Calculated properties

When the (11-20) surface of SnGe3 (space group R3m) (4.2 Å film, hydrogen-capped) is calculated with GGA-PBEsol, the electron affinity is 3.3 eV. We ran GGA-PBE on a (112̄0) slab of NaBiS₂ (space group R3̄m) (film 6.1 angstroms in thickness) and found that its electron affinity is 4.0 eV. When Si substituting for B in a sheet of BN (25% Si) is calculated with r²SCAN (remark: doubtful), the electron affinity is 3.3 eV. We ran GGA-PBEsol on a (11-20) film of GeTe (about 10 Å thick) and found that its electron affinity is 4.3 eV.